Calculated properties

Calculations on Hf(NEtMe)4 adsorbed on Si(100)-(2×1), with one F on each dimer atom (0.42 intact molecules per nm²) with HSE06-D3//r2SCAN+rVV10 (remark: not checked against measurements; partly dissociated, with a bond stretched by over 18%; at best metastable, as a reacted form is lower in r2SCAN+rVV10) yield an energy of adsorption, negative when adsorption is favorable of -1.14 eV.

With HSE06 on r2SCAN geometries, we obtain for an O atom (bonded to 2 In and 2 Zn; 2.74 Å from the defect) at an O vacancy with one H 2.2 Å away (charge -1; as H on metal; the missing O was bonded to 2 In and 1 Zn; the metals nearest to the vacant site are In at 1.6 Å, In at 1.8 Å, Zn at 2.3 Å, In at 3.2 Å and In at 3.3 Å) in amorphous indium zinc oxide with an atomic In:Zn ratio of 1:1 (remark: such values missed their lab check; a learned potential made the glass; the structure isn't a minimum in HSE06; it may ionize in a larger cell; metals trap two of the electrons, and in HSE06 such forms are almost never as stable as charge +1) a NQCC C_Q for ¹⁷O of 1.56 MHz.

With r2SCAN+rVV10, we obtain for rs-AlN with 12.5 cation% Be and 12.5 cation% Ti (cell and ions relaxed to zero stress, single Al36Be6Ti6N48 SQS cell) a crystal volume per cation-sublattice site of 16.66 Å3.

Calculations on a C–vacancy defect pair (C_B–V_B) in cubic boron nitride (charge 0, spin 1, about Cs symmetry, nucleus: B with 4 N at 1.52 to 1.59 Å, 3.05 Å from the atom with the most spin, mean of 2 alike) with DD-PBE0 on HSE06 geometries yield a ¹¹B Fermi contact term A_iso of -7.06 MHz, a ¹¹B anisotropic hyperfine constant b (A∥ = a + 2b) of 1.40 MHz, a ¹¹B quadrupolar coupling constant C_Q of -0.41 MHz and a spin-up minus spin-down electron count in the atom's Voronoi cell of -0.003 electrons.

With TASK, we obtain for C replacing O near the interface of an amorphous HfO2 layer on amorphous InGaZnO4 (1.0 angstroms inside the InGaZnO4 (amorphous) from interface 2) (remark: one site in one model; one charge is only metastable; the glass itself may hold the carrier; includes a wider rearrangement of the stack; the same calculation in HSE06 missed its lab check) a +6/+5 CTL referenced to the VBM of amorphous InGaZnO4 of 2.78 eV, a +4/+3 CTL referenced to the VBM of amorphous InGaZnO4 of 3.46 eV and a +2/+1 CTL referenced to the VBM of amorphous InGaZnO4 of 2.82 eV.

With optB88-vdW//rev-vdW-DF2, we obtain for the carbon-depositing step CHCHC* → C2H2* + C* on aluminum-terminated NiAl(100) (remark: not checked against measurements) a surface reaction energy ΔE, each adsorbate in its own cell of -0.90 eV.

Calculations on a Zn atom (bonded to 5 O; 3.54 Å from the defect) at interstitial H (charge +1; as a hydroxyl; nearest metals Ga at 2.3 Å, Zn at 2.3 Å, Ga at 2.4 Å, Ga at 2.5 Å and In at 2.8 Å) in In-Ga-Zn oxide (amorphous, 1:4:1 metal atomic ratio) with HSE06 on r2SCAN geometries (remark: such values missed their lab check; a learned potential made the glass) yield a ⁶⁷Zn NMR quadrupolar coupling parameter C_Q of -23.8 MHz.

Calculations on the reaction ZrH2* + 2 F* → Zr vacancy + ZrH2F2(g) at a top Zr atom (originally bonded to 6 F) on amorphous-phase ZrF4 (A = 1.39 nm² per surface cell) with HSE06-D3(BJ)//r2SCAN+rVV10 (remark: not checked against measurements; one site of one small amorphous model) yield an energy change on desorption of the etch product of 3.28 eV.

With ωB97M-V//r2SCAN+rVV10, we obtain for the ligand transfer F* + SiCl2(CH3)2 → Cl* + SiFCl(CH3)2, which hands Cl to a top Zn atom (originally bonded to 4 F and 1 O) on F-terminated wurtzite ZnO(10-10) with 11.9 F/nm² (A = 1.34 nm² per surface cell) (remark: r2SCAN+rVV10 missed its lab check on barriers; a higher saddle may lie on the way; a more strongly bound state lies off this path; the surface is metastable, as it has a lower form) a highest overall barrier between any state and a later state, with the desorption step counted of 0.61 eV.

Calculations on a Co atom occupying a Ti lattice site in rutile titanium(IV) oxide (space group P42/mnm) (total spin moment of 1 μB in the 0 charge state and 2 μB in the -1 charge state, with a metastable structure in the -1 charge state) with r2SCAN + one-dimensional multiphonon theory with HSE06 coupling (remark: the same atoms are lower as another defect; a lower electronic state was found; depends on the cell's size; the host also self-traps holes; other routes probably dominate; depends on where the coupling is taken; such values missed their lab check badly, and real capture can be far faster) yield a direct NMP hole capture cross section, 300 K, charge state -1 of 5.3e-19 cm².

With LAK on r2SCAN geometries, we obtain for a Ga atom (neighbours O at 1.83, 1.85, 1.85 and 1.87 Å; nearest metal Ga at 3.02 Å; 2.35 Å from the defect) at interstitial H (charge +1; as a hydroxyl; nearest metals Ga at 2.4 Å, Zn at 2.5 Å, Ga at 3.2 Å, Ga at 3.3 Å and In at 3.4 Å) in a-InGaZnO4 (cooling rate 270 K/ps) (remark: such values missed their lab check; a learned potential made the glass) a ⁷¹Ga quadrupolar coupling constant C_Q of -13.1 MHz and an electric field gradient asymmetry parameter of 0.77.

Calculations on vacancy-mediated Os diffusion in zirconium(III) nitride (space group Fm-3m) (substitutional on the Zr site, paired with a Zr vacancy, chemical potentials limited by the elemental phases or spontaneous vacancy formation, competing compounds neglected) with DFT-r2SCAN (remark: this method missed its lab check; a structure wasn't relaxed in its final electronic state; diffusion in real samples may be far faster) yield a Zr-rich activation energy for diffusion via equilibrium vacancies of 4.66 eV and a N-rich activation energy for diffusion via equilibrium vacancies of 2.45 eV.

With harmonic transition-state theory on rev-vdW-DF2, we obtain for detachment of acac from SiH in SiHOC(CH3)(CHC(CH3)(O))* on Rh(100), with both fragments remaining adsorbed (acac: acetylacetonate) (remark: this method missed its lab check on barriers; the barrier may be too low, as DFT didn't follow the whole path) a log10 of the forward rate coefficient in s⁻¹ at 200 °C of 9.0, a log10 of the forward rate coefficient in s⁻¹ at 300 °C of 9.6, a log10 of the forward rate coefficient in s⁻¹ at 400 °C of 10.1 and a lg(k_rev/s⁻¹) at 300 °C, site-normalised, unit coverages of 6.3.

Calculations on an O atom (bonded to 2 In and 2 Zn; 3.03 Å from the defect) at an O vacancy with one H 3.7 Å away (charge -1; as H on metal; the missing O was bonded to 2 In and 2 Zn; the metals nearest to the vacant site are Zn at 1.8 Å, In at 2.0 Å, Zn at 2.3 Å, In at 2.7 Å and In at 3.4 Å) in In-Ga-Zn oxide (amorphous, 5:1:6 metal atomic ratio) with LAK on r2SCAN geometries (remark: such values missed their lab check; a learned potential made the glass; it may ionize in a larger cell; metals trap two of the electrons, and in HSE06 such forms are almost never as stable as charge +1) yield a NQCC C_Q for ¹⁷O of -1.94 MHz.

With optB88-vdW//rev-vdW-DF2, we obtain for the reaction H2O* + O* → 2 OH* on Ru/Si-terminated CsCl-type RuSi(110) precovered with 14.4 Si per nm² (lateral cell area: 0.97 nm²) (remark: the same calculation in rev-vdW-DF2 missed its lab check on clean surfaces' barriers; the surface itself rearranges; an adsorbed state may be short-lived) a reverse activation barrier from the separately adsorbed products of 0.54 eV.

With DD-r2SCAN, we obtain for B on Si's site next to La on Hf's site in HfSiO4 (space group I41/amd) (in its lowest form at each charge) (remark: the pair may not be bound; not checked against measurements) a (1-/2-) level relative to the valence band maximum of 2.59 eV, a pressure dependence of the (-1/-2) level above E_V, d(E_T − E_V)/dP of 6 meV/GPa and a pressure coefficient of E_C − ε(-1/-2) of 18 meV/GPa.

Calculations on the post-reaction complex of the ligand exchange ReCl5 + SiH2I2 → ReCl4I + SiH2ClI in the gas phase (in the S = 1 spin state) with ωB97X-D3(BJ) yield a Si-Cl bond distance (bond that forms during the reaction) of 2.04 Å and a Si-Cl MBO (bond formed on reaction) of 1.16.

Calculations on a Zn atom (bonded to 4 O; 3.19 Å from the defect) at an O vacancy (charge +2; the missing O was bonded to 2 In and 2 Zn; nearest metals Zn at 2.3 Å, Zn at 2.4 Å, In at 2.5 Å, In at 2.6 Å and Zn at 2.9 Å) in amorphous indium zinc oxide with an atomic In:Zn ratio of 1:3 with LAK on r2SCAN geometries (remark: such values missed their lab check; a learned potential made the glass; the sign means little, as η is near 1) yield a ⁶⁷Zn NMR quadrupolar coupling parameter C_Q of -16.1 MHz.

With TASK on r2SCAN geometries, we obtain for Ta-substituted rutile GeO2 (P42/mnm) ([Ta] = 1.5×10²¹ cm⁻³, 4.17% of Ge sites) (periodically repeated neutral dopants, lattice constants fixed at the undoped r2SCAN values, no SOC) (remark: not checked against measurements; one dopant per cell can't show mixed charge states) a free carriers per dopant in the host bands of 0.00.

Calculations on a 6-atom Co cluster on bare monoclinic ZrO2(-111) (unreacted with the surface) with rev-vdW-DF2 (remark: the same calculation in r2SCAN+rVV10 missed its lab check; the flat form isn't level) yield an energy of the heaped or upright form relative to the flat-lying form of -0.31 eV.

With HSE06-D3(BJ)//r2SCAN+rVV10, we obtain for the reaction O-Hf(OtBu)3* + H2O → O-Hf(OH)(OtBu)2* + tBuOH (co-reactant's ligand exchange; following O-H* + Hf(OtBu)4 → O-Hf(OtBu)3* + tBuOH; the grafted Hf is bonded to two O of the surface) on hydroxylated monoclinic HfO2(-111) with 2.3×10¹⁴ cm⁻² terminal and 2.3×10¹⁴ cm⁻² bridging OH groups (lateral cell area of 1.31 nm²) (remark: r2SCAN+rVV10 missed its lab check on barriers; a higher saddle may lie on the way; the barrier may be largely the molecule's release from another site; the saddle may be that of another motion) a transition-state energy relative to the adsorbed state of 1.45 eV, a relative energy of the transition state (zero = separated reactants) of 0.19 eV and an E_a,rev (from adsorbed products) of 1.62 eV.

Calculations on the reactant complex of the gas-phase insertion Si(CH3)3(N(CH3)2) + SiHCl → CH3N(CH3)Si(CH3)2SiHClCH3 (multiplicity: singlet) with ωB97M-V//ωB97X-D3(BJ) (remark: not checked against measurements) yield a H(298 K) − ΣH(free reactants, 298 K) of -118.2 kJ mol⁻¹.

Calculations on Sc,V-codoped polar orthorhombic HfO2 (Pca2₁) with 3.12% Sc and 3.12% V on the cation sites (zero external stress, single Hf30ScVO64 SQS cell, concerted ferroelectric switching by O migration across the cation layers via Pbcm) with r2SCAN+rVV10 (remark: this method missed its lab check; real films switch at far lower fields) yield an intrinsic coercive field from the maximum slope of the switching path, forward of 16.0 MV/cm and an E_c,int from the path's maximum slope, backward direction of 15.9 MV/cm.

Calculations on the band of the skeletal bend at C bonded to O and Ru (mixed with the skeletal bend at Ru bonded to C and 9 Ru; 2 modes per cell) at the reacting site after the step Ni(CO)4 → Ni(CO)3* + CO* on clean Ru(0001) surface (A_cell = 1.0 nm²) with r2SCAN+rVV10 (remark: the product may have lower forms) yield a participation of the named motion in the band of 73 %.

Calculations on a heterostructure of GaSe-type monolayer GaTe on polar monolayer α-In2Se3 (1×1 on 1×1 cells, the polar layer strained to fit, as the polar layer's dipole switches from away from GaSe-type GaTe to toward it) with optB86b-vdW (remark: not checked against measurements; sensitive to the choice of valence shells) yield an energy change per unit area of 2.08 meV/Å².

Calculations on H transfer to the surface (Si3H8* → SiH3SiH2SiH2* + H*) on the Si-terminated Mo3Si(110) slab with a preadsorbed O layer of 17.0 atoms nm⁻² (lateral cell area: 1.35 nm²) with optB88-vdW//rev-vdW-DF2 (remark: the same calculation in rev-vdW-DF2 missed its lab check on clean surfaces' barriers; the layer has a lower arrangement that the search missed; the surface itself rearranges; counts from the reactant's rearranged layer; the top may be too high, as its layer is in a higher form than the reactant's; the search may have missed a lower arrangement of the layer; may include a further rebuilding of the surface; a lower path, on which other bonds change too, may exist; it binds differently on the clean surface) yield a coverage-induced shift of the transition-state energy from its clean-surface value, both relative to the gas phase of 2.21 eV.

With DFT-HSE06, we obtain for an unsaturated Ge bond with Ge_2Si back-bonds near the SiO2/Si0.25Ge0.75(001) interface, Si0.25Ge0.75 being strain-free (0.5 Å into the Si0.25Ge0.75 from interface 2, total charge 0, reaction: Ge• + HCl → Ge-Cl + H) (remark: one path at one site in one model; the released atom ends up bonded, not free; an end point may not be fully relaxed; more than one step, with one saddle converged; not checked against measurements) a transition-state energy, E_TS, with the bare neutral dangling bond and HCl in the gas phase as the energy zero of 1.11 eV.

With transition-state theory with Eckart tunneling on PW6B95-D3(BJ)//ωB97X-D3(BJ), we obtain for the gas-phase ligand exchange PtH(MeCp)(CH3)2 + BH3 → PtH2(MeCp)(CH3) + BH2CH3 (remark: not checked against measurements; a lower saddle may exist) a log10(k_∞/cm³ molecule⁻¹ s⁻¹) at 100 °C of -22.3, a log10(k_∞/cm³ molecule⁻¹ s⁻¹) at 200 °C of -20.4, a log10(k_∞/cm³ molecule⁻¹ s⁻¹) at 300 °C of -19.2 and a log10(k_∞/cm³ molecule⁻¹ s⁻¹) at 400 °C of -18.3.

Calculations on F on O's site next to a vacancy of In in bixbyite In2O3 (space group Ia-3) (on the In site with 6 O neighbours at a mean 2.19 Å, net spin 1 μB at charge -1 and 0 μB at charge -2) with DD-r2SCAN (remark: one charge is never the lowest (negative U)) yield a (1-/2-) level relative to the valence band maximum of 2.23 eV and a (1-/2-) level's depth below the conduction band minimum of 1.29 eV.

Calculations on Mg_6 on clean GaAs(110) (non-reacted adsorption configuration) with HSE06+D3(BJ)//r2SCAN+rVV10 (remark: the same calculation in r2SCAN+rVV10 missed its lab check; the flat form isn't level) yield an energy of the heaped or upright form relative to the flat-lying form of 0.66 eV.

With DFT-HSE06, we obtain for a Sb atom occupying an Y lattice site in cubic yttrium sesquioxide (charge -3, spin 1/2, on the Y site with 6 O at a mean 2.28 Å, about C2 symmetry, nucleus: Y with 6 O at 2.15 to 2.36 Å, 3.67 Å from the atom with the most spin, mean of 2 alike) (remark: this charge is never the stable one; the isotropic part lacks core polarization) an A_iso(⁸⁹Y) of -2.80 MHz and an A_dip(⁸⁹Y) (A∥ = A_iso + 2A_dip) of -0.83 MHz.

With HSE06 on r2SCAN geometries, we obtain for an O atom (bonded to 4 In; 3.31 Å from the defect) at interstitial H (charge +1; as a hydroxyl; nearest metals Zn at 2.4 Å, In at 2.8 Å, In at 2.8 Å, In at 2.9 Å and In at 3.2 Å) in amorphous indium zinc oxide with an atomic In:Zn ratio of 2:1 (remark: such values missed their lab check; a learned potential made the glass; the sign means little, as η is near 1) a NQCC C_Q for ¹⁷O of -2.08 MHz.